1. Al (I4/mmm): DFT (PBEsol) (remark: doubtful: the k-mesh, or the interpolation on it, may be too coarse) lattice parameter a 2.827 Å, c-axis lattice parameter 4.056 Å, ⟨dNN⟩ 2.827 Å
2. MgZnO2 (R-3m): DFT (PBEsol) lattice parameter a 3.006 Å, c-axis lattice parameter 14.62 Å
3. lead selenide (PbSe), 2D form: DFT (PBEsol) lattice parameter a 4.326 Å, ⟨dNN⟩ 2.798 Å, thickness d from the bottommost to the topmost atom 2.856 Å, mean Se–neighbor distance (5 nearest neighbors) 3.008 Å
4. tetragonal Si3GeSn2 (I-4m2): DFT (PBEsol) lattice parameter a 4.134 Å, c-axis lattice parameter 17.56 Å, density 4.362 g/cm^3, ⟨dNN⟩ 2.514 Å, shortest distance between non-H atoms 2.458 Å